gas-phase reaction GeMe2(OMe)2 → GeMe2(OMe) + OMe | a collision-limit estimate on PBE0-D3(BJ) (remark: not checked against measurements) | maximum possible log10 k∞ at 200 °C, k∞ in s⁻¹ -21.4 | maximum possible log10 k∞ at 300 °C, k∞ in s⁻¹ -14.3 | maximum possible log10 k∞ at 400 °C, k∞ in s⁻¹ -9.3
gas-phase reaction Sr(OMe)2 → Sr(OMe) + OMe | a collision-limit estimate on r²SCAN-D4//PBE0-D3(BJ) (remark: not checked against measurements) | maximum possible log10 k∞ at 200 °C, k∞ in s⁻¹ -22.9 | maximum possible log10 k∞ at 300 °C, k∞ in s⁻¹ -15.9 | maximum possible log10 k∞ at 400 °C, k∞ in s⁻¹ -11.1
gas-phase reaction TiCl2(OiPr)2 → TiCl(OiPr)2 + Cl | a collision-limit estimate on r²SCAN-D4//PBE0-D3(BJ) (remark: not checked against measurements) | maximum possible log10 k∞ at 200 °C, k∞ in s⁻¹ -30.3 | maximum possible log10 k∞ at 300 °C, k∞ in s⁻¹ -22.0 | maximum possible log10 k∞ at 400 °C, k∞ in s⁻¹ -16.1
gas-phase reaction Pt(CO)3(NMe3) → Pt(CO)2(NMe3) + CO | a collision-limit estimate on CCSD(T)//PBE0-D3(BJ) (remark: not checked against measurements) | maximum possible log10 k∞ at 200 °C, k∞ in s⁻¹ 12.8